DFT results

## uncovered Al(100) substrate, recoil ejection of Al from the surface, kick 25° from the outward normal at a random open azimuth to the Al atom, which has 8 Al-Al bonds to the surface and is outermost, 1.27 nm² cell at 0 K
r²SCAN molecular dynamics results
remark: not checked against measurements
estimated kinetic energy remaining in the outward motion of Al once free of the surface, given a recoil of 5.666 eV: 0.03 eV
estimated kinetic energy remaining in the outward motion of Al once free of the surface, given a recoil of 5.978 eV: 0.35 eV
estimated kinetic energy remaining in the outward motion of Al once free of the surface, given a recoil of 6.817 eV: 1.11 eV